Computed values

Task: estimate the RPBE//r2SCAN+rVV10 result for 2,2,6,6-tetramethyl-3,5-heptanedione (enol) adsorbed on bare Ru(0001) (1.57 nm² cell) (remark: not checked against measurements).
Answer: ΔE_ads for the molecularly adsorbed state (negative = stable) 1.16 eV

Task: estimate the optB88-vdW//r2SCAN+rVV10 result for HfCl4 adsorbed on a full inhibitor layer of pyridine (bound by pyridine → C5H4N* + ½ H2; 4.7 per nm²) on bare (111) face of copper (supercell area of 1.48 nm²) (remark: not checked against measurements).
Answer: ΔE_ads for the molecularly adsorbed state (negative = stable) -0.50 eV

Task: estimate the optB88-vdW//r2SCAN+rVV10 result for (benzene)(1,3-cyclohexadiene)ruthenium adsorbed on a full inhibitor layer of acetylacetone (enol) (bound by Hacac + NH2* → C5H7O2* + NH3; 3.4 per nm²) on amorphous Si3N4, surface groups: 4.3 NH2/nm² + 4.3 NH/nm² (supercell area of 1.16 nm²) (remark: not checked against measurements; one patch of a glass that a learned potential made; the slab has a lower form).
Answer: ΔE_ads for the molecularly adsorbed state (negative = stable) -0.76 eV

Q: What does rev-vdW-DF2//r2SCAN+rVV10 give for MoOF4 adsorbed on a full inhibitor layer of aniline (bound by aniline → C6H6N* + ½ H2; 2.6 per nm²) on bare (110) face of molybdenum (supercell area of 1.54 nm²) (remark: not checked against measurements; its electronic state is in doubt; the adsorbed precursor is ionized, so this holds only at about one per cell)?
A: The ΔE_ads for the molecularly adsorbed state (negative = stable) is -1.45 eV.

Q: What does r2SCAN+rVV10 give for (cyclopentadienyl)tris(dimethylamido)hafnium adsorbed on a full inhibitor layer of acetic acid (bound by AcOH + OH* → C2H3O2* + H2O; 3.4 per nm²) on a-SiO2 (4.1 OH/nm²) (supercell area of 1.45 nm²) (remark: not checked against measurements; one patch of a glass that a learned potential made; the slab has a lower form)?
A: The ΔE_ads for the molecularly adsorbed state (negative = stable) is -0.79 eV.

Q: What does r2SCAN+rVV10 give for MoO2Cl2 adsorbed on a full inhibitor layer of aniline (bound by aniline + OH* → C6H6N* + H2O; 3.9 per nm²) on amorphous Ta2O5 with 4.7 OH per nm² (1.27 nm² cell) (remark: not checked against measurements; one patch of a glass that a learned potential made; the slab has a lower form)?
A: The ΔE_ads for the molecularly adsorbed state (negative = stable) is -0.54 eV.

Task: estimate the optB88-vdW//r2SCAN+rVV10 result for tetrakis(dimethylamido)hafnium adsorbed on a full inhibitor layer of (dimethylamino)trimethylsilane (bound by SiMe3(NMe2) + H* → SiC3H9* + C2H7N; 2.7 per nm²) on a-Al2O3 (7.2 OH/nm²) (supercell area of 1.11 nm²) (remark: not checked against measurements; one patch of a glass that a learned potential made; the slab has a lower form).
Answer: ΔE_ads for the molecularly adsorbed state (negative = stable) -1.06 eV

Q: What does optB88-vdW//r2SCAN+rVV10 give for MoCl5 adsorbed on a full inhibitor layer of 1,3-diisopropylimidazol-2-ylidene (bound by IiPr → C9H15N2* + ½ H2; 1.3 per nm²) on bare (110) face of tungsten (supercell area of 1.48 nm²) (remark: not checked against measurements; the inhibitors move aside, over an unknown barrier)?
A: The ΔE_ads for the molecularly adsorbed state (negative = stable) is -5.67 eV.

Task: estimate the optB88-vdW//r2SCAN+rVV10 result for tetrakis(dimethylamido)hafnium adsorbed on a full inhibitor layer of pyrrole (bound by pyrrole + OH* → C4H4N* + H2O; 3.3 per nm²), less one molecule per cell, on amorphous HfO2 with 6.7 OH per nm² (1.19 nm² cell) (remark: not checked against measurements; one patch of a glass that a learned potential made).
Answer: ΔE_ads for the molecularly adsorbed state (negative = stable) -1.41 eV

Task: estimate the rev-vdW-DF2//r2SCAN+rVV10 result for acetylacetone (enol) adsorbed on AlN(0001), with NH2 on three in four of the top Al atoms and NH3 on the rest (1.00 nm² cell) (remark: not checked against measurements; the polar slab has an unscreened field).
Answer: ΔE_ads for the molecularly adsorbed state (negative = stable) -0.52 eV

Task: estimate the HSE06-D3(BJ)//r2SCAN+rVV10 result for bis(ethylcyclopentadienyl)ruthenium adsorbed on a full inhibitor layer of 3-hexyne (bound by hexyne + H* → C6H11*; 2.7 per nm²) on a-TiO2 (4.1 OH/nm²) (supercell area of 1.46 nm²) (remark: not checked against measurements; one patch of a glass that a learned potential made).
Answer: ΔE_ads for the molecularly adsorbed state (negative = stable) -0.70 eV

Q: What does RPBE//r2SCAN+rVV10 give for H2 adsorbed on a full inhibitor layer of 3-hexyne (bound by hexyne → C6H9* + ½ H2; 2.8 per nm²) on bare TiN(100) (1.78 nm² cell) (remark: r2SCAN+rVV10 missed its lab check on layers' densities and losses)?
A: The ΔE_ads for the molecularly adsorbed state (negative = stable) is 0.05 eV.